{"compound": "Sr₂SnSe₅", "space_group": "P2₁2₁2, no. 18", "method": "HSE06", "formation enthalpy [eV atom⁻¹]": -1.30}